{"formula": "a-Al2O3 slab with 7.2 surface OH per nm²", "case": "reaction C6H15OSi* + H2 → C6H16OSi + H* at a full inhibitor layer of butyl(dimethylamino)dimethylsilane (bound by SiMe2(nBu)(NMe2) + H* → SiC6H15* + C2H7N; 2.7 per nm²), 1.11 nm² cell", "xc": "optB88-vdW//r2SCAN+rVV10", "remark": "r2SCAN+rVV10 missed its lab check on layers' densities and losses; one patch of a glass that a learned potential made; the slab has a lower form", "transition-state energy relative to the adsorbed state [eV]": 1.93, "energy of the transition state with respect to the separated reactants [eV]": 1.85, "reaction energy with the products still adsorbed, referenced to the separated reactants [eV]": 1.81, "overall reaction energy, separated reactants to separated products [eV]": 2.49, "desorption energy E_des of the gas-phase product [eV]": 0.68}
{"formula": "amorphous MoO3 with 4.1 × 10¹⁴ OH/cm² (model of Mo native oxide)", "case": "reaction Hf(MeCp)2Me2 → HfC13H17* + CH3* (Hf(MeCp)2Me2 = dimethylbis(methylcyclopentadienyl)hafnium), 1.46 nm² cell, gas at 10 Pa", "xc": "transition-state theory on HSE06-D3(BJ)//r2SCAN+rVV10", "remark": "r2SCAN+rVV10 missed its lab check on sticking probabilities; a higher saddle may lie on the way; a spin crossing wasn't calculated; its electronic state is in doubt; one patch of a glass that a learned potential made; the path was followed in a higher electronic state; with estimated vibrations", "log k (base 10, k in s⁻¹) for the surface reaction from the adsorbed state at 250 °C": 7.5}
{"formula": "bare ruthenium(0001)", "case": "H2O adsorbed on a full inhibitor layer of CF3COOH (bound by CF3COOH → C2O2F3* + ½ H2; 6.3 per nm²), 1.57 nm² cell", "xc": "transition-state theory on optB88-vdW//r2SCAN+rVV10", "remark": "r2SCAN+rVV10 missed its lab check on layers' densities and losses", "Arrhenius activation energy of molecular desorption at 250 °C [eV]": 0.97, "lg(k_des/s⁻¹), molecular desorption, T = 150 °C": 5.6, "lg(k_des/s⁻¹), molecular desorption, T = 250 °C": 7.8, "lg(k_des/s⁻¹), molecular desorption, T = 350 °C": 9.3, "lg(k_des/s⁻¹), molecular desorption, T = 450 °C": 10.4}
{"formula": "a-SiO2 slab with 4.1 surface OH per nm²", "case": "reaction [C4H9O3P]H* + Hf(MeCp)2Me(OMe) → [C4H9O3P]Hf(MeCp)2(OMe)* + CH4 (Hf(MeCp)2Me(OMe) = methoxo(methyl)bis(methylcyclopentadienyl)hafnium) at a full inhibitor layer of butylphosphonic acid (bound by BuPO3H2 + OH* → PC4H10O3* + H2O; 3.4 per nm²), 1.45 nm² cell, gas at 10 Pa", "xc": "transition-state theory on optB88-vdW//r2SCAN+rVV10", "remark": "not checked against measurements; a spectator ligand has slipped on or left its metal; from a constrained structure, not a true saddle; one patch of a glass that a learned potential made; the separated products may be too high; the slab has a lower form; the top may be a constrained point on the way into the layer; with estimated vibrations", "log10 of the net rate per site in s⁻¹ at 150 °C, for this reaction in the absence of competing ones": -6.5, "log10 of the net rate per site in s⁻¹ at 250 °C, for this reaction in the absence of competing ones": -5.8, "log10 of the net rate per site in s⁻¹ at 350 °C, for this reaction in the absence of competing ones": -5.3}
{"formula": "disordered RuO2 layer on Ru(0001), with 3.8 OH per nm² (a model of ruthenium's native oxide)", "case": "reaction C2H3O2* + H2 → AcOH + H* at a full inhibitor layer of acetic acid (bound by AcOH + OH* → C2H3O2* + H2O; 3.8 per nm²), 1.57 nm² cell, gas at 10 Pa", "xc": "transition-state theory on rev-vdW-DF2//r2SCAN+rVV10", "remark": "r2SCAN+rVV10 missed its lab check on layers' densities and losses; its electronic state is in doubt; one patch of a glass that a learned potential made", "Arrhenius activation energy at 250 °C, relative to the adsorbed state [eV]": 0.73, "log k (base 10, k in s⁻¹) for the surface reaction from the adsorbed state at 250 °C": 5.3, "log10 of the reactive sticking coefficient at 250 °C": -10.0}
{"formula": "amorphous InGaZnO4 with 6.9 OH per nm²", "case": "reaction Hf(NEtMe)4 → Hf(NEtMe)3* + NEtMe* (Hf(NEtMe)4 = tetrakis(ethylmethylamido)hafnium), 2.33 nm² cell, gas at 10 Pa", "xc": "transition-state theory on optB88-vdW//r2SCAN+rVV10", "remark": "r2SCAN+rVV10 missed its lab check on sticking probabilities; a higher saddle may lie on the way; a lower path may exist; includes a rearrangement of the surface; one patch of a glass that a learned potential made; the adsorbed molecule has a nearly broken bond; the slab has a lower form; with estimated vibrations", "log k (base 10, k in s⁻¹) for the surface reaction from the adsorbed state at 250 °C": 1.2}
{"formula": "Cu2O(100) with 5.6 bridging OH per nm² (a model of copper's native oxide), carrying the product of O-H* + MoOCl4 → O-MoOCl3* + HCl", "case": "H2 adsorbed, 1.43 nm² cell", "xc": "transition-state theory on r2SCAN+rVV10", "remark": "not checked against measurements; the precursor's own reaction is doubtful", "Arrhenius activation energy of molecular desorption at 250 °C [eV]": 0.02, "base-10 logarithm of the Arrhenius A factor for non-dissociative desorption in s⁻¹ at 250 °C": 12.3, "lg(k_des/s⁻¹), molecular desorption, T = 150 °C": 12.1, "lg(k_des/s⁻¹), molecular desorption, T = 250 °C": 12.2, "lg(k_des/s⁻¹), molecular desorption, T = 350 °C": 12.2, "lg(k_des/s⁻¹), molecular desorption, T = 450 °C": 12.2}
{"formula": "a-Si3N4 with 4.3 NH2/nm² and 4.3 NH/nm²", "case": "tricarbonyl(trimethylenemethane)ruthenium adsorbed on a full inhibitor layer of phenol (bound by phenol → C6H5O* + H*; 1.7 per nm²), less one molecule per cell,, 1.16 nm² cell, gas at 10 Pa", "xc": "transition-state theory on optB88-vdW//r2SCAN+rVV10", "remark": "not checked against measurements; one patch of a glass that a learned potential made; the slab has a lower form; with estimated vibrations", "base-10 logarithm of the equilibrium fractional coverage of the intact adsorbate at 250 °C, without reactions": -5.5}
{"formula": "bare tungsten(110)", "case": "reaction [C6H5N]H* + Ta(NtBu)(NMe2)3 → [C6H5N]Ta(NtBu)(NMe2)2* + HNMe2 (Ta(NtBu)(NMe2)3 = (tert-butylimido)tris(dimethylamido)tantalum) at a full inhibitor layer of aniline (bound by aniline → C6H6N* + ½ H2; 2.7 per nm²), 1.48 nm² cell", "xc": "r2SCAN+rVV10", "shorter of the two H-N distances involved in the reaction at the transition state [Å]": 1.03, "reacting H-N distance at the transition state (longer of two) [Å]": 2.18, "shorter of the two Ta-N distances involved in the reaction at the transition state [Å]": 2.25, "reacting Ta-N distance at the transition state (longer of two) [Å]": 3.26}
{"formula": "TiN(111) with a full O overlayer on the next-layer N sites, a third of it H-terminated, carrying O-MoOCl3* from MoOCl4 + O-H* → O-MoOCl3* + HCl", "case": "reaction MoOCl3* + H2 → MoHCl3(OH)*, 0.93 nm² cell, gas at 10 Pa", "xc": "transition-state theory on rev-vdW-DF2//r2SCAN+rVV10", "remark": "not checked against measurements; other bonds change too; the precursor's own reaction is doubtful; with estimated vibrations", "log k (base 10, k in s⁻¹) for the surface reaction from the adsorbed state at 250 °C": -4.0}
{"formula": "clean (001) surface of C54-TiSi2", "case": "H2O adsorbed on a full inhibitor layer of trimethoxy(propyl)silane (bound by Si(nPr)(OMe)3 → SiC5H13O2* + CH3O*; 1.3 per nm²), 1.57 nm² cell, gas at 10 Pa", "xc": "transition-state theory on rev-vdW-DF2//r2SCAN+rVV10", "remark": "r2SCAN+rVV10 missed its lab check on layers' densities and losses; the slab has a lower form", "base-10 logarithm of the equilibrium fractional coverage of the intact adsorbate at 250 °C, without reactions": -4.2}
{"formula": "bare cobalt(0001)", "case": "reaction HfCpCl3 → Hf(C5H5)Cl2* + Cl* (HfCpCl3 = trichloro(cyclopentadienyl)hafnium), 0.84 nm² cell", "xc": "r2SCAN+rVV10", "remark": "this method missed its lab check on barriers", "transition-state energy relative to the adsorbed state [eV]": 0.16, "energy of the transition state with respect to the separated reactants [eV]": -2.02}
{"formula": "Si(100)-(2×1) surface with one NH2 and one H per dimer and all NH2 groups aligned on one side of the row", "case": "reaction Si-H* + Ru(tmm)(CO)3 → Si-Ru(CO)3(tmm·H)* (Ru(tmm)(CO)3 = tricarbonyl(trimethylenemethane)ruthenium) at a full inhibitor layer of butanethiol (bound by BuSH + NH2* → C4H9S* + NH3; 3.4 per nm²), 1.18 nm² cell, gas at 10 Pa", "xc": "transition-state theory on rev-vdW-DF2//r2SCAN+rVV10", "remark": "not checked against measurements; an unconfirmed saddle; the product can fall back, so it assumes a further step that takes 1 s; with estimated vibrations", "log10 of the net rate per site in s⁻¹ at 150 °C, for this reaction in the absence of competing ones": -19.9, "log10 of the net rate per site in s⁻¹ at 250 °C, for this reaction in the absence of competing ones": -18.8, "log10 of the net rate per site in s⁻¹ at 350 °C, for this reaction in the absence of competing ones": -18.1}
{"formula": "fluorine-functionalized amorphous HfO2 at a coverage of 6.7 F/nm²", "case": "tricarbonyl(trimethylenemethane)ruthenium adsorbed on a full inhibitor layer of aniline (bound by aniline → aniline*; 3.3 per nm²), 1.19 nm² cell", "xc": "HSE06-D3(BJ)//r2SCAN+rVV10", "remark": "not checked against measurements; one patch of a glass that a learned potential made; the slab has a lower form", "molecular adsorption energy (negative if bound) [eV]": -0.62}
{"formula": "amorphous Ta2O5 with 4.7 OH per nm², carrying the product of O-H* + Ru(EtCp)(NC4H4) → O-Ru(EtCp)* + pyrrole", "case": "reaction Ru(EtCp)* + H2 → RuH* + EtCpH, 1.27 nm² cell", "xc": "r2SCAN+rVV10", "remark": "one patch of a glass that a learned potential made; the slab has a lower form", "d_TS(H–C) of the bond formed in the reaction [Å]": 1.10, "d_TS(Ru–H) of the bond formed in the reaction [Å]": 1.55, "H-H distance at the transition state, for a bond that the reaction breaks [Å]": 2.73, "smallest of the 5 scissile ruthenium–carbon bond distances at the transition state [Å]": 2.11, "longest of the 5 scissile Ru–C bond lengths in the TS geometry [Å]": 2.46, "lower bound on ν_imag of the transition state [cm^-1]": 35}
{"formula": "bare Cu(110)", "case": "tricarbonyl(trimethylenemethane)ruthenium adsorbed on a full inhibitor layer of (dimethylamino)trimethylsilane (bound by SiMe3(NMe2) → SiC5H14N* + ½ H2; 1.9 per nm²), less one molecule per cell,, 1.08 nm² cell, gas at 10 Pa", "xc": "transition-state theory on rev-vdW-DF2//r2SCAN+rVV10", "remark": "not checked against measurements; with estimated vibrations", "base-10 logarithm of the equilibrium fractional coverage of the intact adsorbate at 250 °C, without reactions": -0.1}
{"formula": "bare Mo(110)", "case": "MoO2Cl2 adsorbed on a full inhibitor layer of octylphosphonic acid (bound by OctPO3H2 → PC8H18O3* + ½ H2; 5.9 per nm²), 1.54 nm² cell, gas at 10 Pa", "xc": "transition-state theory on rev-vdW-DF2//r2SCAN+rVV10", "remark": "not checked against measurements; with estimated vibrations", "base-10 logarithm of the equilibrium fractional coverage of the intact adsorbate at 400 °C, without reactions": -9.4}
{"formula": "wz-CoO(0001) with 5.7 bridging OH nm⁻², as a model of the native oxide on cobalt", "case": "reaction Ru(tmm)(CO)3 → C7H5O3Ru* + H* (by C-H scission, and then H2O leaves to the gas; Ru(tmm)(CO)3 = tricarbonyl(trimethylenemethane)ruthenium) at a full inhibitor layer of butylphosphonic acid (bound by BuPO3H2 → PC4H10O3* + H*; 2.8 per nm²), less one molecule per cell,, 1.40 nm² cell, gas at 10 Pa", "xc": "transition-state theory on HSE06-D3(BJ)//r2SCAN+rVV10", "remark": "not checked against measurements; from a constrained structure, not a true saddle; the highest top is that of the by-product's leaving; the true top may be higher; with estimated vibrations", "log10 of the net rate per site in s⁻¹ at 150 °C, for this reaction in the absence of competing ones": -12.1, "log10 of the net rate per site in s⁻¹ at 250 °C, for this reaction in the absence of competing ones": -10.0, "log10 of the net rate per site in s⁻¹ at 350 °C, for this reaction in the absence of competing ones": -8.5}
{"formula": "clean c-TaN(100), distorted", "case": "reaction EtOH → OEt* + H* (by O-H scission, on the surface's metal atoms; EtOH = ethanol), 1.54 nm² cell", "xc": "r2SCAN+rVV10", "remark": "not checked against measurements; a structure isn't fully relaxed; the ideal slab's distortion is peculiar to this cell", "reaction energy with the products still adsorbed, referenced to the separated reactants [eV]": -2.54}
{"formula": "a-WO3 surface (4.1 OH nm⁻²) representing the native oxide of tungsten", "case": "reaction C5H13O3Si* + H* → C5H14O3Si at a full inhibitor layer of trimethoxy(propyl)silane (bound by Si(nPr)(OMe)3 + H* → SiC5H13O2* + CH4O; 2.0 per nm²), 1.46 nm² cell", "xc": "r2SCAN+rVV10", "remark": "one patch of a glass that a learned potential made; the reference surface relaxed to a lower form", "Bader atomic charge of the W atom taking part in the reaction, at the transition state [e]": 3.12, "Bader atomic charge of the H atom taking part in the reaction, at the transition state [e]": 0.65}
{"formula": "OH/H-terminated Si0.5Ge0.5(100) (Si-OH and Ge-H on every dimer, alternating from side to side along the row)", "case": "tricarbonyl(trimethylenemethane)ruthenium adsorbed on a full inhibitor layer of (dimethylamino)trimethylsilane (bound by SiMe3(NMe2) + H* → SiC3H9* + C2H7N; 3.3 per nm²), 1.22 nm² cell", "xc": "transition-state theory on optB88-vdW//r2SCAN+rVV10", "remark": "not checked against measurements; one random arrangement of the alloy; with estimated vibrations", "lg(k_des/s⁻¹), molecular desorption, T = 150 °C": 11.4, "lg(k_des/s⁻¹), molecular desorption, T = 250 °C": 12.6}
{"formula": "hydroxylated monoclinic ZrO2(-111), with 4.5 bridging OH per nm²", "case": "reaction [C2H3O2]* + HfCl4 → Cl* + [C2H3O2]HfCl3* at a full inhibitor layer of acetic acid (bound by AcOH + OH* → C2H3O2* + H2O; 4.5 per nm²), less one molecule per cell,, 1.33 nm² cell, gas at 10 Pa", "xc": "transition-state theory on r2SCAN+rVV10", "remark": "not checked against measurements; a higher saddle may lie on the way; an unconfirmed saddle; with estimated vibrations", "Arrhenius activation energy at 250 °C, relative to the adsorbed state [eV]": 0.28, "log10 of the first-order pre-exponential factor for reaction of the adsorbed species in s⁻¹ at 250 °C": 13.1, "log k (base 10, k in s⁻¹) for the surface reaction from the adsorbed state at 250 °C": 10.4, "lg(r_f / s⁻¹) per site, reverse reaction excluded, T = 250 °C": 4.1}